Calculated properties

Compound	Symmetry	System	measured	Method	Remark	Result
cubic lithium barium hydride	Pm-3m	-	-	PBEsol	-	shear modulus (VRH average) 42.59 GPa; VRH-averaged elastic modulus E 95.28 GPa; elastic modulus C11 95.21 GPa; elastic modulus C12 14.84 GPa; elastic modulus C44 44.27 GPa
Zn6SeTe5	Cm	-	-	PET-MAD-S 1.6 (machine-learned potential)	-	shear modulus (VRH average) 24.50 GPa; VRH-averaged elastic modulus E 62.94 GPa; Poisson's ratio from the Hill-averaged bulk and shear moduli 0.284; longitudinal acoustic velocity (polycrystalline average) 3.816 km/s; polycrystalline shear wave velocity 2.095 km/s; θD^el 230.4 K
hexagonal InCuGa2O4	P-6m2	-	-	PBEsol	-	shear modulus (VRH average) 67.66 GPa; VRH-averaged elastic modulus E 177.1 GPa; elastic modulus C11 251.6 GPa; elastic modulus C12 88.10 GPa; elastic modulus C13 77.57 GPa; elastic modulus C33 427.0 GPa
trigonal Ga4PAs2Sb	P3m1	-	-	MACE-MPA-0+D3(BJ) (machine-learned potential)	-	shear modulus (VRH average) 33.21 GPa; VRH-averaged elastic modulus E 85.94 GPa; elastic modulus C11 108.2 GPa; elastic modulus C12 47.09 GPa; elastic modulus C13 41.45 GPa; elastic modulus C33 154.7 GPa
zincblende cadmium telluride	F-43m	-	shear modulus 14 GPa (polycrystal, 298 K), Young's modulus 36.52 GPa (cubic), C11 53.5 GPa (300 K), C12 36.5 GPa (zinc blende), C44 19.9 GPa (cubic, single crystal)	PBE	-	shear modulus (VRH average) 13.35 GPa; VRH-averaged elastic modulus E 35.59 GPa; elastic modulus C11 46.37 GPa; elastic modulus C12 29.95 GPa; elastic modulus C44 18.50 GPa
triclinic Sc2Nb2AuAg	P-1	P-1 configuration	-	PET-OMat-S (machine-learned potential)	-	shear modulus (VRH average) 32.94 GPa; VRH-averaged elastic modulus E 89.26 GPa; max. Γ phonon freq. (computed cell) 246.2 cm⁻¹; total-energy difference E − E(ordered Cm) -13.46 meV per atom
hexagonal bismuth antimonide	P63/mmc	-	-	PET-OMAD-S (machine-learned potential)	-	shear modulus (VRH average) 16.95 GPa; VRH-averaged elastic modulus E 45.45 GPa; energy difference ΔE with respect to the R3m phase 78.84 meV per atom
wurtzite InAs	P63mc	-	InAs (F-43m): shear modulus 28 GPa, Young's modulus 76 GPa (polycrystal)	PET-OMat-S+D3(BJ) (machine-learned potential)	-	shear modulus (VRH average) 24.65 GPa; VRH-averaged elastic modulus E 63.99 GPa; elastic modulus C11 87.60 GPa; elastic modulus C12 41.58 GPa; elastic modulus C13 27.68 GPa; elastic modulus C33 105.9 GPa
rocksalt tin selenide	-	-	SnSe (Pnma): shear modulus 9.7 GPa (ultrasonic pulse echo); SnSe (α, Pnma): Young's modulus 39 GPa, Poisson's ratio 0.22	vdW-DF-cx	-	shear modulus (VRH average) 30.22 GPa; VRH-averaged elastic modulus E 76.39 GPa; elastic modulus C11 141.1 GPa; elastic modulus C12 10.36 GPa; elastic modulus C44 16.97 GPa; Poisson's ratio from the Hill-averaged bulk and shear moduli 0.264
Mn3Pd	P-6m2	-	-	PET-OMat-S (machine-learned potential)	-	shear modulus (VRH average) 82.04 GPa; VRH-averaged elastic modulus E 128.0 GPa; elastic modulus C11 135.9 GPa; elastic modulus C12 -48.49 GPa; elastic modulus C13 -22.00 GPa; elastic modulus C33 192.2 GPa
ZnSnPAs	P3m1	-	-	PBEsol	-	shear modulus (VRH average) 31.91 GPa; VRH-averaged elastic modulus E 81.63 GPa; elastic modulus C11 120.3 GPa; elastic modulus C12 45.81 GPa; elastic modulus C13 25.31 GPa; elastic modulus C33 122.3 GPa
cubic perovskite GeTiO3	-	-	-	r2SCAN	-	shear modulus (VRH average) 91.43 GPa; VRH-averaged elastic modulus E 237.8 GPa; elastic modulus C11 340.5 GPa; elastic modulus C12 127.4 GPa; elastic modulus C44 82.53 GPa
cubic PdFe	Pm-3m	-	-	EAM (force field)	not the ground state	shear modulus (VRH average) 42.67 GPa; VRH-averaged elastic modulus E 118.2 GPa; elastic modulus C11 186.7 GPa; elastic modulus C12 162.0 GPa; elastic modulus C44 91.29 GPa; Poisson's ratio from the Hill-averaged bulk and shear moduli 0.384
orthorhombic Pd2GeSi	Pmc21	-	-	PET-OMat-S (machine-learned potential)	-	shear modulus (VRH average) 45.15 GPa; VRH-averaged elastic modulus E 121.7 GPa
S	P3121	-	S (Fddd): Young's modulus 19.4 GPa; S (amorphous, glassy): shear modulus 2.1 GPa (273 K)	PBE+D3	-	shear modulus (VRH average) 8.19 GPa; VRH-averaged elastic modulus E 20.67 GPa; elastic modulus C11 12.63 GPa; elastic modulus C12 4.79 GPa; elastic modulus C13 8.94 GPa
orthorhombic TiNbN2	Pmm2	-	-	SevenNet-l3i5 (machine-learned potential)	-	shear modulus (VRH average) 146.2 GPa; VRH-averaged elastic modulus E 364.3 GPa; Poisson's ratio from the Hill-averaged bulk and shear moduli 0.246; longitudinal acoustic velocity (polycrystalline average) 8.082 km/s; polycrystalline shear wave velocity 4.690 km/s; θD^el 706.6 K